DFT results

Mo2Ru3Ni in P-6m2, (11-20) surface, 8.2 Å film by DFT-LDA -> calculated bandgap energy 0.0 eV
VMo<sub>7</sub> in P4/mmm, No. 123, substitutional Fe on the Mo site (Fe<sub>Mo</sub>) (site 2 of 4), site fraction 1/28 by MACE-MPA-0 (machine-learned potential) -> substitution energy E<sub>sub</sub> 0.7 eV
PbSnSTe in Cm, No. 8, (010) slab, t<sub>film</sub> = 4.3 Å by HISS -> CBM depth below vacuum 3.3 eV
Ga<sub>2</sub>GeS in I-42d, No. 122 by mBEEF -> conduction-band effective mass 0.08 mₑ
Ca2AuCu in P4/mmm, Ag substituting for Cu, 1 in 8 by DFT (PBEsol) -> density of states within about 0.4 eV of the Fermi energy 0.629 states/eV per atom
SnAu in Pm-3m, No. 221, (110) slab, t<sub>film</sub> = 7.4 Å by HSE06 hybrid DFT (remark: doubtful: it includes the strain energy of another functional's geometry) -> specific surface energy 0.4 J/m2
half-Heusler TiPtGe in F-43m, No. 216, substitutional Sc on the Ge site (ScGe), site fraction 1/8 by PBEsol+DMFT -> long-time d-shell moment in the paramagnet (maximum over sites) 0.318 μ_B, largest equal-time local magnetic moment of any d shell 1.621 μ_B
InSbTe<sub>2</sub> in R3m, No. 160 by DFT (PBEsol) -> V/N 31 A^3/atom
Ca<sub>2</sub>AgZn<sub>3</sub>Sn<sub>4</sub> in C222, No. 21 by DFT (PBEsol) -> density of states within about 0.4 eV of the Fermi energy 0.248 states/eV per atom
Sr2Au3Al4Sb in P-4m2, In substituting for Au (4-fold site), 1 in 12 by DFT (PBEsol) -> density of states within about 0.4 eV of the Fermi energy 0.402 states/eV per atom
Mg2Zn5Hg3S6Se4 in C2 by DFT (PBEsol) -> V/N 23 A^3/atom
Zr<sub>4</sub>NiCu in I422, No. 97, (100) slab, t<sub>film</sub> = 6.5 Å by DFT-LDA -> density of states within about 0.2 eV of the Fermi energy 1.166 states/eV per atom
rhombohedral barium bismuthate, (11-20) slab, t<sub>film</sub> = 9.3 Å by r2SCAN+rVV10 -> specific surface energy 0.8 J/m2
Sc<sub>2</sub>Au<sub>3</sub>In in P-3m1, No. 164 by HSE06 hybrid DFT -> density of states within about 0.4 eV of the Fermi energy 0.401 states/eV per atom
Zr<sub>2</sub>Ti<sub>2</sub>Se<sub>5</sub>Te<sub>3</sub> in P1, No. 1, substitutional Bi on the Te site (BiTe) (site 2 of 3), site fraction 1/9 by rVV10 -> substitution energy E<sub>sub</sub> 1.2 eV
IST in P-3m1, No. 164, substitutional P on the Te site (PTe), site fraction 1/8 by MS-B86bl -> density of states within about 0.4 eV of the Fermi energy 0.347 states/eV per atom
Pd<sub>3</sub>Bi<sub>2</sub>S<sub>2</sub> in C2/m, No. 12, substitutional Mn on the Pd site (MnPd) (site 2 of 3), site fraction 1/12 by DFT (PBEsol) -> substitution energy E<sub>sub</sub> 0.3 eV
ordered Sn<sub>0.25</sub>Ge<sub>0.75</sub> in C2, No. 5, (100) slab, 16.7 Å slab, dangling bonds saturated with H by HISS (remark: doubtful: this k-mesh is coarse for a metal) -> ionization potential (IP) 4.8 eV
Pb6SSe2Te3 in P1, As substituting for Te (site 2 of 3), 1 in 6 by HSE06 hybrid DFT -> calculated widest gap in the density of states around E<sub>F</sub> 0.531 eV, calculated energy separation between the highest filled and lowest empty states 0.000 eV
Ti4NbGe3 in I4/mcm, (101) surface, 11.3 Å film by r2SCAN meta-GGA -> mean nearest-neighbor separation 2.613 Å, z<sub>max</sub> − z<sub>min</sub> of the slab's atomic positions 10.09 Å, shortest interatomic distance 2.563 Å
LaIrSbO<sub>6</sub> in P312, No. 149 by r2SCAN meta-GGA -> V/N 14 A^3/atom
NiCuIn<sub>4</sub> in P4/mmm, No. 123, (101) slab, t<sub>film</sub> = 14.3 Å by HSE06 hybrid DFT -> vacuum work function 4.0 eV
YFeCo<sub>3</sub>B in P6/mmm, No. 191, substitutional O on the B site (OB), site fraction 1/6 by r2SCAN meta-GGA (remark: doubtful) -> substitution energy E<sub>sub</sub> 0.0 eV
NbMoSn<sub>4</sub> in I4/mcm, No. 140 by HSE06 hybrid DFT -> C<sub>33</sub> 258.6 GPa, C<sub>44</sub> 65.92 GPa, Poisson's ratio (Voigt–Reuss–Hill average) 0.248
IrPd<sub>3</sub> in I4/mmm, No. 139, (100) slab, t<sub>film</sub> = 7.8 Å by vdW-DF-cx -> density of states within about 0.2 eV of the Fermi energy 1.588 states/eV per atom
MgAlGaSe<sub>2</sub>Te<sub>2</sub> in C2, No. 5 by r2SCAN meta-GGA -> B<sub>0</sub> 34 GPa
MgGaAs in C2, No. 5, (001) slab, t<sub>film</sub> = 22.5 Å by WC -> ionization potential (IP) 3.3 eV
LaAg<sub>3</sub>Al in I4mm, No. 107, (100) slab, t<sub>film</sub> = 4.3 Å by r2SCAN meta-GGA -> specific surface energy 1.0 J/m2
Y<sub>2</sub>ScGa<sub>9</sub> in P4/mmm, No. 123, neutral Ga vacancy (VGa) (site 3 of 4), 48-atom cell, chemical potentials of the pure elements by DFT (PBEsol) -> formation enthalpy 1.0 eV
TiTa8 in I4/mmm, (100) surface, 4.9 Å film by PET-MAD-S 1.6 (machine-learned potential) -> specific surface energy 2.8 J/m2
Ga<sub>2</sub>Al<sub>2</sub>N<sub>3</sub>As in P1, No. 1, substitutional S on the As site (SAs) (next to 1 Al and 3 Ga), site fraction 1/4 by r2SCAN+D3(BJ)-ATM -> density of states within about 0.4 eV of the Fermi energy 0.081 states/eV per atom
K<sub>2</sub>NaNbO<sub>4</sub> in I-4, No. 82, (100) slab, t<sub>film</sub> = 8.6 Å by r2SCAN meta-GGA -> ionization potential (IP) 4.7 eV